DFT results

Q: What does HSEsol give for AlBSb2 (space group I-42d, No. 122)?
A: The CBM effective mass is 0.35 mₑ.

Q: What does r2SCAN give for RuAl2(001) (space group I4/mmm, No. 139) (12.6 Å film)?
A: The average nearest-neighbor distance is 2.574 Å, the film thickness t from the outermost nuclear positions is 11.02 Å and the separation of the closest pair of atoms is 2.561 Å.

Q: What does r2SCAN give for SnSi3Ge2C2 (space group Pm, No. 6)?
A: The formation energy per atom is 0.60 eV per atom.

Task: estimate the r2SCAN result for a substitutional Zn impurity at the Pt site (ZnPt) (site 3 of 4) in Pt9AlSn2 (space group P4/mmm, No. 123) (1 in 36).
Answer: density of electronic states g(E) within roughly 0.4 eV on either side of the Fermi level 0.340 states/eV per atom

Q: What does HSE06 give for HfNb2Ge(001) (space group Cmcm, No. 63) (6.1 Å film)?
A: The calculated band gap E_g is 0.00 eV.

Q: What does AM05 give for a substitutional Ag impurity at the Zn site (AgZn) (site 2 of 3) in Ca5Zn3 (space group Fmmm, No. 69) (1 in 12) (remark: doubtful: it includes the strain energy of another functional's geometry)?
A: The substitution energy is -0.24 eV.

Task: estimate the BEEF-vdW result for TiV3(001) (space group P4/nmm, No. 129) (12.5 Å film).
Answer: WF 3.60 eV

Q: What does PBEsol give for a substitutional Co impurity at the Fe site (CoFe) in Fe2Ni7 (space group P-62m, No. 189) (1 in 6)?
A: The density of electronic states g(E) within roughly 0.4 eV on either side of the Fermi level is 1.107 states/eV per atom, the near-E_F spin polarization is -54.63 %, the total spin moment m_s of the cell is 28.07 μB and the maximum atom-resolved spin moment is 2.697 μB.

Task: estimate the PET-OMat-S (machine-learned potential) result for the neutral S self-interstitial (S_i) in Pt4S2Se3Te3 (space group P1, No. 1) (24-atom cell, from the pure elements) (remark: doubtful: it includes the strain energy of another functional's geometry).
Answer: defect formation energy 1.70 eV

Task: estimate the HSE06 result for the neutral Sb vacancy (VSb) (next to 2 Ga and 2 In) in InGa3AlSb5 (space group P1, No. 1) (30-atom cell).
Answer: calculated max. energy gap near E_F 0.308 eV and calculated E_gap (HOMO-LUMO) 0.000 eV

Q: What does r2SCAN+D3(BJ) give for Na3LiWO5(110) (space group P-1, No. 2) (8.7 Å film)?
A: The ionization potential is 5.19 eV.

Task: estimate the r2SCAN-L result for NaAg2Cl3(001) (space group I4/mmm, No. 139) (16.4 Å film) (remark: doubtful: it includes the strain energy of another functional's geometry).
Answer: surface formation energy 0.23 J/m²

Task: estimate the SG4 result for Ba2Pb(001) (space group Pnma, No. 62) (5.3 Å film).
Answer: WF 1.76 eV

Q: What does TM give for a substitutional Co impurity at the W site (CoW) in SrWO4 (space group C2/c, No. 15) (1 in 4)?
A: The total spin moment m_s of the cell is 1 μB and the maximum atom-resolved spin moment is 0.468 μB.

Q: What does r2SCAN give for a substitutional Ti impurity at the Mg site (TiMg) (site 2 of 2) in beta-MgMoO4 (1 in 4)?
A: The substitution energy is 0.54 eV.

Task: estimate the HISS result for Ta3W5 (space group Im-3m, No. 229).
Answer: density of electronic states g(E) within roughly 0.4 eV on either side of the Fermi level 0.476 states/eV per atom

Q: What does PBE0-1/3 give for a substitutional W impurity at the Mg site (WMg) in MgAl2O4 (space group I41/amd, No. 141) (1 in 4)?
A: The calculated max. energy gap near E_F is 3.682 eV, the calculated E_gap (HOMO-LUMO) is 0.000 eV, the total spin moment m_s of the cell is 4 μB and the maximum atom-resolved spin moment is 2.827 μB.

Task: estimate the r2SCAN+D3(BJ) result for a substitutional Cl impurity at the Se site (ClSe) (6-fold site) in Sb2Se2Te (space group R3m, No. 160) (1 in 14).
Answer: unit-cell parameter a 4.157 Å, length of lattice vector c 29.29 Å, average bond length at the dopant site (6 nearest neighbors) 3.104 Å and per-atom volume change ΔV/V_0 1.237 %

Q: What does TM give for AuAg5 (space group P4/mmm, No. 123) (remark: doubtful: it includes the strain energy of another functional's geometry)?
A: The formation energy per atom is -0.02 eV per atom.

Q: What does r2SCAN+D4 give for the neutral Zn vacancy (VZn) (site 4 of 4) in Mg4Zn4S7Se (space group Pm, No. 6) (32-atom cell)?
A: The total spin moment m_s of the cell is 2 μB and the maximum atom-resolved spin moment is 0.487 μB.

Q: What does LDA give for the (001) surface of NiAu2 (space group C2/m) (13.4 Å film) (remark: doubtful: it includes the strain energy of another functional's geometry)?
A: The surface formation energy is 1.83 J/m².

Task: estimate the HSE06 result for a substitutional Al impurity at the Sn site (AlSn) in MgSc2Sn (space group P4/mmm, No. 123) (1 in 8).
Answer: density of electronic states g(E) within roughly 0.4 eV on either side of the Fermi level 0.717 states/eV per atom

Task: estimate the r2SCAN+rVV10 result for the neutral O vacancy (VO) (site 1 of 4) in RuPb3O6 (space group Cmc21, No. 36) (40-atom cell).
Answer: calculated max. energy gap near E_F 0.855 eV and calculated E_gap (HOMO-LUMO) 0.855 eV

Task: estimate the sX-LDA result for MgPbSe2(11-20) (space group R3m, No. 160) (6.0 Å film).
Answer: E_vac − E_CBM 3.50 eV